## Ga5N4As (space group I-4m2, tetragonal), keeping the Al5N4As lattice
r2SCAN meta-GGA results
softest optical mode frequency at q = 0 (negative if unstable): 68.90 1/cm

## Mg2Pt (space group C2/c, monoclinic)
HISS results
softest optical mode frequency at q = 0 (negative if unstable): 70.77 1/cm

## V4CrMo3 (space group Fmmm, orthorhombic)
HISS results
softest optical mode frequency at q = 0 (negative if unstable): 177.2 1/cm

## Co2STe (space group P-4m2)
DFT (PBEsol) results
softest optical mode frequency at q = 0 (negative if unstable): 62.72 1/cm

## AgCuF6 (space group R-3, rhombohedral), ε_biax = +2.4% in the (11-20) plane, all other strains zero
HISS results
softest optical mode frequency at q = 0 (negative if unstable): 101.4 1/cm

## VCr3 (space group Immm, orthorhombic)
r2SCAN meta-GGA results
softest optical mode frequency at q = 0 (negative if unstable): 230.5 1/cm

## ZnCN2 (zinc cyanamide) (space group I-42d, tetragonal), under an applied pressure of 4 GPa
HSE06 hybrid DFT results
softest optical mode frequency at q = 0 (negative if unstable): 52.73 1/cm

## TiTa2Mn (space group P4/mmm, tetragonal)
r2SCAN meta-GGA results
softest optical mode frequency at q = 0 (negative if unstable): 102.7 1/cm

## ZrPdCuSn (space group F-43m, cubic)
DFT (PBEsol) results
softest optical mode frequency at q = 0 (negative if unstable): 110.2 1/cm

## Y2CF2 (space group P-3m1, trigonal)
r2SCAN+D3(BJ)-ATM results
softest optical mode frequency at q = 0 (negative if unstable): 140.7 1/cm
⟨ε∞⟩: 6.121
polarization-averaged long-wavelength refractive index: 2.474

## MgNiP (space group P4/nmm, tetragonal)
DFT (PBEsol) results
softest optical mode frequency at q = 0 (negative if unstable): 138.4 1/cm
phonon-limited in-plane resistivity ρab at 300 K: 19.58 uOhm cm
ρc (phonon-limited, 300 K): 23.65 uOhm cm
electron-phonon coupling strength λ: 0.328
electronic mean free path ℓ at 300 K: 6.593 nm

## ScAsO4 (scandium arsenate) (space group Cmmm, orthorhombic)
DFT (PBEsol) results
softest optical mode frequency at q = 0 (negative if unstable): 114.2 1/cm

## GeSb2Te4 (space group R3m)
r2SCAN+rVV10 results
softest optical mode frequency at q = 0 (negative if unstable): 35.06 1/cm

## LaYRhNi (space group Amm2, orthorhombic)
DFT (PBEsol) results
softest optical mode frequency at q = 0 (negative if unstable): 79.57 1/cm

## MnCo (space group Pm-3m, cubic), +3.6% biaxial strain parallel to (110)
DFT (PBEsol) results
softest optical mode frequency at q = 0 (negative if unstable): 224.6 1/cm

## ZnSnTeO6 (space group P312, trigonal), keeping the CdSnTeO6 lattice
DFT (PBEsol) results
softest optical mode frequency at q = 0 (negative if unstable): -37.33 1/cm